Simulation summary

When KTh2Si6N11 (P4bm) is calculated with r²SCAN, the calculated band-gap energy is 2.92 eV. When Al₂VS₄ (P3̄m1, trigonal) is calculated with HSE06, the calculated band-gap energy is 1.88 eV. We ran G0W0 with spin-orbit coupling on Hf₂TiO₆ (C2/c, monoclinic) and found that its calculated band-gap energy is 5.26 eV. When V₂Mo₃O₁₄ (C2, monoclinic) is calculated with HSE06, the calculated band-gap energy is 3.79 eV.